cubic MgGa3 (Pm-3m) / r2SCAN / density: 5.464 g/cm³ / mean distance to the nearest neighbour: 2.927 Å / lattice constant a: 4.140 Å / mean distance from the Mg site to its 12 nearest neighbours: 2.927 Å
tetragonal RbCs4I3Br2 (P4/mmm) / HSE06@PBE / calculated smallest direct gap: 4.598 eV
tetragonal Ba3Sr3Sn2S2 (P-4m2) / PET-OMat-S (machine-learned potential) (remark: without LO-TO splitting) / highest zone-center phonon: 279 cm-1
rhombohedral AlP (R-3m) / PBE / electron effective mass: 0.23 m_e
orthorhombic CdZnSeTe (Pmm2), biaxial ε_∥ = +2%, (001) plane / HSE06@PBE / calculated smallest direct gap: 1.543 eV
cubic K8SeO3 (Pm-3m) / r2SCAN / calculated band gap: 1.77 eV
Mn2Cu2GeSb (Pmm2), +1% biaxial strain in the (100) plane / PBEsol / density of states within about 0.2 eV of the Fermi level: 0.616 states/eV per atom / spin polarisation near the Fermi level: -3.86 % / largest spin moment on one atom: 3.040 μB / energy relative to the unstrained cell: 1.501 meV/atom / mean in-plane stress, positive in tension: 1.744 GPa
rhombohedral NaLiNb2O6 (R3) / PBE / volume: 11.8 Å³/atom
orthorhombic Ta3Ga (Cmmm) / PBE / volume: 17.6 Å³/atom
AuCuSn2 (Pmma) / r2SCAN / density of states within about 0.2 eV of the Fermi level: 0.344 states/eV per atom
GdAg3Ga6Al (R-3c) / PBE+U / lattice constant a: 8.301 Å / lattice constant c: 21.09 Å
rhombohedral PdCo3GeSi3 (R3), biaxial ε_∥ = +2%, (0001) plane / PBE / strain normal to the (0001) plane: -1.474 %
rhombohedral Al3Ga2Sb3As2 (R3m) / PET-OMat-S (machine-learned potential) / elastic constant C44: 28.31 GPa / Poisson's ratio (Hill average): 0.250 / Vickers hardness (empirical estimate): 4.712 GPa / longitudinal speed of sound in a polycrystal: 4.596 km/s / transverse speed of sound in a polycrystal: 2.652 km/s / elastic Debye temperature: 290.3 K
cubic Mo3Ni2P (Fd-3m) / PBE / calculated gap between filled and empty bands at the mesh's k-points, which can be wider than the band gap (0 if under 0.1 eV): 0.00 eV
monoclinic TaSi3C4 (Cm), biaxial ε_∥ = +1.5%, (100) plane / PBE / calculated band gap: 0.00 eV
tetragonal Mg2ZrTiO6 (I4/m) / PBEsol / density: 4.164 g/cm³ / mean distance to the nearest neighbour: 2.008 Å / lattice constant a: 5.410 Å / lattice constant c: 7.731 Å / mean distance from the Mg site to its 12 nearest neighbours: 2.743 Å